First-principles data

Crystal	System	Method	Bader charge of the reacting Si atom at the transition state [e]	Bader charge of the reacting C atom at the transition state [e]
low-cristobalite SiO2(101) with 4.9 single silanol groups per square nanometre	reaction O-SiMe2(OMe)* + O3 → O-SiMe(OMe)(OOOMe)* (oxidant's insertion; following O-H* + SiMe2(OMe)2 → O-SiMe2(OMe)* + MeOH; the grafted Si is bonded to one O of the surface), 1.63 nm² surface cell	r2SCAN+rVV10	3.11	-0.47